According to LDA, Cr₄GaTl (P4/nmm) has a calculated band gap of 0.00 eV.

According to LDA, Ti5Nb (P6/mmm) has a calculated band gap of 0.00 eV.

According to r²SCAN, EuMg₅ (F4̄3m) has a calculated band gap of 0.00 eV.

At the HSEsol level, Cu₅Pd₄ (Immm) shows a calculated band gap of 0.00 eV.

At the LDA level, Au₄YZnZr₂ (R3̄m) (on the lattice of YZr2Rh4Zn) shows a calculated band gap of 0.00 eV.

At the LDA level, Ni4Au2CuAgPb8 (C2/m) shows a calculated band gap of 0.00 eV.

According to PBEsol, NbCr3Al2C2 (P3m1) (-3% biaxial strain in the (0001) plane, other dimensions held) has a calculated band gap of 0.00 eV.

According to LDA, Al₄As₅In₂Sb (P3m1) (+1% biaxial strain in the (0001) plane) has a calculated band gap of 0.27 eV.

At the HSE06 level, Li8ZrSnO8 (Amm2) shows a calculated band gap of 5.04 eV.

According to optB86b-vdW, InBi4Se7 (P-3m1) (+2% biaxial strain in the (0001) plane) has a calculated band gap of 0.00 eV.

According to PBEsol, InO₄V (I4₁/a) (on the lattice of ScVO4) has a calculated band gap of 1.68 eV.

At the r²SCAN level, CoFePd₆ (P4/mmm) (at 2.5 GPa) shows a calculated band gap of 0.00 eV.

According to r²SCAN, FeGe₂Mn (Cmmm) has a calculated band gap of 0.00 eV.

At the r²SCAN level, CuGaHg₂Te₄ (I4̄2m) (remark: doubtful: the gap is so narrow that the bands may be crossed or inverted) shows a calculated band gap of 0.04 eV.

At the HSE06 level, CaZn2O3 (Immm) shows a calculated band gap of 2.95 eV.

According to PBEsol, Sr3Sc2Cr2As2O5 (I4/mmm) (on the lattice of Ba3Sc2Cr2As2O5) has a calculated band gap of 0.00 eV.

At the TPSS level, Pd₂PtV₃ (P4/mmm) (+2.4% uniaxial strain along [110], other dimensions held) shows a calculated band gap of 0.00 eV.

At the QSGW level, PNO2F6 (C2/m) (at 2 GPa) shows a calculated band gap of 11.45 eV.

According to sX-LDA, Ba2SrRuSe6 (R-3) has a calculated band gap of 0.00 eV.

According to LAK, SiTiV (P4/nmm) (on the lattice of HfVSi) has a calculated band gap of 0.00 eV.

According to PBEsol+SOC, As₄MoNb₂W (Pmm2) has a calculated band gap of 0.00 eV.

When unstrained Bi2O3 (α, monoclinic, P21/c) is measured, the band gap is 2.8 eV. At the evGW0@r2SCAN level, α-Bi₂O₃ (P2₁/c) (-1% uniaxial strain along [100]) shows a calculated band gap of 3.28 eV.

At the rev-vdW-DF2 level, Ti3VC2P2 (P-6m2) (P-6m2 order with 15% unlike pairs) shows a calculated band gap of 0.00 eV.

According to PBEsol, Ni₂SiY₂ (Immm) has a calculated band gap of 0.00 eV.

At the GW (G0W0 from r2SCAN) level, As₂Ba₄O (I4mm) shows a calculated band gap of 1.36 eV.

According to vdW-DF3-opt2, CsI₂KO₆ (Pm) (+1.5% biaxial strain in the (001) plane) has a calculated band gap of 3.21 eV.

According to HSE06, Bi₂O₂S (Pnnm) has a calculated band gap of 1.60 eV.

At the PBEsol level, epsilon1-Cu₃Ge shows a calculated band gap of 0.00 eV.

At the HSE06 level, AuF₆GaNa₂ (C2/m) (-0.5% biaxial strain in the (100) plane) shows a calculated band gap of 4.50 eV.

At the HSE12 level, MnPd₆Ta (P4/mmm) (at 10 GPa) shows a calculated band gap of 0.00 eV.

According to rVV10, FeBr2 (C2/m) (on the lattice of MnBr2) has a calculated band gap of 0.00 eV.

At the AM05 level, BV₂ (I4/mcm) shows a calculated band gap of 0.00 eV.